Q: What does ωB97X-D3(BJ) give for gaseous SiOBr (name: bromooxosilicon)?
A: The Hirshfeld charge on the Si atom is 0.45 e, the Hirshfeld charge on the O atom is -0.41 e, the Hirshfeld charge on the Br atom is -0.04 e, the Hirshfeld spin population on the Si atom is 0.59, the Hirshfeld spin population on the O atom is 0.20 and the Hirshfeld spin population on the Br atom is 0.21.

Q: What does HSE06 on r2SCAN geometries give for an O atom (bonded to 2 In, 1 Ga and 1 Zn; 3.42 Å from the defect) at an O vacancy holding one H (charge +1; as H on metal; the missing O was bonded to 1 In and 3 Zn; nearest metals Zn at 2.0 Å, Zn at 2.1 Å, Zn at 2.4 Å, In at 2.5 Å and In at 3.0 Å) in amorphous In-Ga-Zn-O (In:Ga:Zn = 3:1:1) (remark: such values missed their lab check; a learned potential made the glass)?
A: The quadrupole coupling C_Q of ¹⁷O is 2.51 MHz.

Q: What does PBEsol + Kubo-Greenwood give for randomly distributed C interstitials in cubic Ir (space group Fm-3m, #225) (mean over directions with stationary atoms, 12.0 defects for every 100 sites of the host lattice) (remark: not checked against measurements; spin-orbit coupling, which is left out, would probably raise it)?
A: The residual resistivity is 24.8 μΩ cm and the residual resistivity per defect concentration is 2.1 μΩ cm per % of sites.

Q: What does DFT-r2SCAN give for the 12 O atoms (those within 4 Å of the defect) at interstitial H (charge -1; as H on metal; nearest metals Zn at 1.6 Å, Zn at 1.7 Å, In at 2.9 Å, In at 3.1 Å and Zn at 3.3 Å) in amorphous In-Ga-Zn oxide (In:Ga:Zn = 2:1:3) (remark: not checked against measurements; a learned potential made the glass; usually not the lowest form at this charge; without the cell's charged background, about 0.2 eV higher per unit of positive charge)?
A: The mean initial-state O 1s binding-energy shift (relative to the same atoms without the defect) is -0.14 eV.

Task: estimate the optB88-vdW//r2SCAN+rVV10 result for the reaction Mo(C6H6)2 → C12H11Mo* + H* (by C-H scission) at a full inhibitor layer of aniline (bound by aniline → C6H6N* + ½ H2; 2.6 per nm²), less one molecule per cell, on bare (110) face of molybdenum (lateral cell area: 1.54 nm²) (remark: not checked against measurements; a structure isn't fully relaxed).
Answer: transition-state energy (relative to the separated reactants) -0.90 eV, shift of the transition-state energy by the inhibitor (inhibited less uninhibited surface, each at its best site) 1.73 eV and reaction energy (from the separated reactants to the adsorbed products) -1.92 eV

Q: What does r2SCAN+rVV10 give for Pca2₁ ZrO₂ with 3.12% Sr on cation sites, compensated by vacancies on 1.56% of O sites ((111) film, -2% biaxial strain, Zr₃₁SrO₆₃ SQS cell, single domain, axis 1 = long axis, axis 3 ∥ P (fluorite reference)) (remark: not checked against measurements)?
A: The piezoelectric constant e33 is -2.30 C/m², the piezoelectric constant e31 is -1.25 C/m², the piezoelectric constant e32 is -2.27 C/m², the piezoelectric constant e15 is -0.16 C/m² and the piezoelectric constant e24 is 0.67 C/m².

Task: estimate the rev-vdW-DF2//r2SCAN+rVV10 result for the F₂/m-HfO₂(-111) adsorption system, fluorinated surface with 18.3 fluorine atoms/nm² (molecular adsorbate, areal density 0.76 nm⁻²) (remark: not checked against measurements; the surface is metastable, as it has a lower form; at best metastable, as a reacted form is lower in r2SCAN+rVV10).
Answer: adsorption energy (negative if bound) -0.12 eV

Q: What does transition-state theory on optB88-vdW//r2SCAN+rVV10 give for HfCl4 adsorbed on a full inhibitor layer of (3-aminopropyl)triethoxysilane (bound by APTES + H* → SiC7H18NO2* + C2H6O; 1.4 per nm²), less one molecule per cell, on amorphous SiO₂ film surface with an areal OH density of 4.1/nm² (lateral cell area: 1.45 nm²) (remark: not checked against measurements; one patch of a glass that a learned potential made; the slab has a lower form; with estimated vibrations)?
A: The Arrhenius activation energy of molecular desorption (250 °C) is 1.68 eV, the log10 of the rate constant of molecular desorption in s⁻¹ (150 °C) is -3.0, the log10 of the rate constant of molecular desorption in s⁻¹ (250 °C) is 0.8 and the log10 of the rate constant of molecular desorption in s⁻¹ (350 °C) is 3.4.

Q: What does DFT-r2SCAN give for interstitial O in amorphous In-Ga oxide (In:Ga = 2:1) (mean over sites) (remark: a learned potential made the glass; not checked against measurements, and a related check on crystals missed; the RPA puts such levels lower in energy)?
A: The transition level below conduction band (0/-2) is 0.63 eV.

Task: estimate the ωB97M-V//PBE0-D3(BJ) result for the gas-phase reaction SiHF3 → SiHF2 + F.
Answer: bond dissociation enthalpy at 298 K 679.7 kJ/mol, Gibbs energy of reaction at 298 K and 1 bar 634 kJ/mol, Gibbs energy of reaction at 500 K and 1 bar 603 kJ/mol and Gibbs energy of reaction at 700 K and 1 bar 572 kJ/mol

Task: estimate the transition-state theory on optB88-vdW//r2SCAN+rVV10 (no better than guessing on published processes) result for the initial uptake of trimethylaluminium after the inhibitor acetic acid (100 Pa; a full layer wherever it stays) on bare Ru(0001) versus amorphous Al2O3 with 7.2 OH per nm² (precursor at 10 Pa) (remark: r2SCAN+rVV10 missed its lab check on sticking probabilities; first steps on ideal surfaces, not a film's selectivity; one patch of a glass that a learned potential made; the slab has a lower form; this approach missed its lab check on selectivity; uptake on Al2O3 is rough; uptake on Ru(0001) may be too low).
Answer: log10 of the uptake rate on Ru(0001) over that on Al2O3 (250 °C) -8.9 and log10 of the uptake rate on Ru(0001) over that on Al2O3 (350 °C) -7.4

Task: estimate the rev-vdW-DF2 result for the reaction Ru(acac)* → Ru* + acac* on Ru/Si-terminated CsCl-type RuSi(110) (acac: acetylacetonate).
Answer: Ru-O distance in the transition state (breaking bond) 2.51 Å, magnitude of the transition state's imaginary frequency (rigid slab) 54 cm-1, net Bader charge on the adsorbate in the transition state -1.33 e and zero-point correction to the forward barrier -0.05 eV

Q: What does PBEsol ΔSCF on r2SCAN+rVV10 geometries give for an S atom (bonded to H and C, and to Ru of the surface; donating an H bond to O) of intact adsorbed BuSH on (2×2)-O/Ru(0001) (0.25 ML, hcp hollow) (θ = 0.99 nm⁻²) (remark: not checked against measurements)?
A: The core-level S 2p3/2 binding-energy shift (relative to S bonded to H and C in gaseous BuSH, after adding the adsorbate-free surface's work function) is -0.47 eV.

Q: What does r2SCAN+rVV10 give for a rearranged form of bare β-Si3N4(0001), after replacing 2.7 N per nm² by 3 F each (1.50 nm² cell) (remark: a rebuilt layer, which a real surface needn't reach; this coverage is unstable against its neighbours, or a lower structure was missed)?
A: The highest occupied level of the slab's upper half (relative to vacuum) is -7.42 eV and the lowest unoccupied level of the slab's upper half (relative to vacuum) is -2.42 eV.

Q: What does r2SCAN-D4/SMD//B3LYP-D4 give for the aqueous cleavage of the Si-N bond of Si(OH)2F-NHSiH3 (a cluster model of silicon nitride) by HF2⁻ (3 further explicit waters, etchant at 1 mol/L, associative path) (remark: this method missed its lab check)?
A: The Gibbs energy of the reactant complex relative to the separated reactants (25 °C) is -0.9 kJ/mol, the Gibbs energy of the first transition state relative to the separated reactants (Si-F forms and H transfer, 25 °C) is 25.1 kJ/mol, the Gibbs energy of the first intermediate relative to the separated reactants (adduct, 25 °C) is -2.7 kJ/mol, the Gibbs energy of the second transition state relative to the separated reactants (2 H transfers, 25 °C) is 11.7 kJ/mol, the Gibbs energy of the second intermediate relative to the separated reactants (adduct, 25 °C) is -15.4 kJ/mol and the Gibbs energy of the third transition state relative to the separated reactants (Si-N breaks, 25 °C) is -14.5 kJ/mol.

Task: estimate the transition-state theory on r2SCAN+rVV10 result for the reaction HfCpCl3 → Hf(C5H5)Cl2* + Cl* (HfCpCl3 = trichloro(cyclopentadienyl)hafnium) on amorphous Ta2O5 with 4.7 OH per nm² (1.27 nm² cell, gas at 10 Pa) (remark: this method missed its lab check on sticking probabilities; includes a surface proton's move; one patch of a glass that a learned potential made; the saddle may be that of another motion; the slab has a lower form).
Answer: log10 of the prefactor of the reaction from the adsorbed state in s⁻¹ (250 °C) 12.4 and log10 of the rate constant of the reaction from the adsorbed state in s⁻¹ (250 °C) 2.9

Task: estimate the scalar-relativistic r2SCAN result for a neutral Mn atom interacting with a neutral Nb atom in vacuum (pair energy minus the sum of the isolated-atom energies, lowest state found) (remark: not checked against measurements).
Answer: interaction energy (0.25 Å apart) 10464.9 eV, interaction energy (0.3 Å apart) 6894.0 eV, interaction energy (0.35 Å apart) 4586.5 eV, interaction energy (0.4 Å apart) 3189.3 eV, interaction energy (0.45 Å apart) 2288.6 eV and interaction energy (0.5 Å apart) 1672.9 eV

Task: estimate the DD-PBE0 on HSE06 geometries result for an O–Pt defect pair (Oᵢ–Pt_Si) in diamond cubic Si (space group Fd-3m, #227) (charge +1, spin 1/2, about Cs symmetry, nucleus: Si with 4 Si at 2.35 to 2.37 Å, 6.03 Å from the atom with the most spin, mean of 2 alike) (remark: probably depends on the cell's size).
Answer: net spin on the atom (in its Voronoi cell) 0.019 electrons

Task: estimate the DFT-r2SCAN result for an O atom (bonded to 1 In and 2 Ga; 2.81 Å from the defect) at an O vacancy (charge +2; the missing O was bonded to 1 In, 2 Ga and 1 Zn; nearest metals In at 2.3 Å, Zn at 2.3 Å, Ga at 2.4 Å, Ga at 2.7 Å and Ga at 2.9 Å) in amorphous InGaZnO4 (remark: such values missed their lab check; a learned potential made the glass; includes a lasting rearrangement of the glass).
Answer: quadrupole coupling C_Q of ¹⁷O 5.05 MHz and field-gradient asymmetry η 0.69

Q: What does r2SCAN+rVV10 give for the reaction NH2* + H* → NH* + H2(g) (elimination from an adsorbed fragment; the group's H leaves with the other site's H) at two neighbouring top atoms (Al-NH2 and Al-H) on H-terminated AlN(0001) apart from the reaction site (0.75 ML H coverage, 1.00 nm² surface cell) (remark: not checked against measurements; the surface rearranged as it relaxed)?
A: The activation barrier is 1.38 eV and the reverse barrier (from the adsorbed products) is 0.83 eV.

Q: What does DD-r2SCAN give for a Mn dopant on a Ga site (MnGa) in cubic GaAs (most stable geometry for each charge state)?
A: The isotropic principal value of the elastic dipole (positive if it expands the crystal) (charge -1, Fermi level at the valence band top) is 2.0 eV.

Q: What does DFT (LDA) give for tetragonal (P42/nmc) Hf₀.₅Zr₀.₅O₂:Gd with Gd at a cation-site fraction of 6.25% and compensating V_O at an O-site fraction of 1.56% (εxx = εyy = -1% referred to the polar phase's (111) plane, this phase's own lowest-energy orientation, one SQS realization, Hf₁₅Zr₁₅Gd₂O₆₃) (remark: not checked against measurements)?
A: The mean optical permittivity is 5.35.

Task: estimate the rev-vdW-DF2 result for an ordered monolayer of the carboxylic acid C7H6O2 (R-COOH → RCOO* + ½ H2, R = phenyl) on Cu(111) (clean surface) (4.55 molecules per square nanometre, with 2 in the computational cell) (remark: this kind of calculation missed its lab check; such tilts were far too large).
Answer: mean tilt of the tails from the surface normal 6 degrees

Q: What does B3LYP-D4/C-PCM with 12 explicit outer waters give for [Ga(OH)₂(H₂O)₄]⁺ in aqueous solution (octahedral, spin multiplicity 1)?
A: The mean bond length from Ga to hydroxide is 1.919 Å, the mean bond length from Ga to water is 2.065 Å, the mean number of hydrogen bonds donated to the outer waters is 9 and the mean number of hydrogen bonds accepted from the outer waters is 4.7.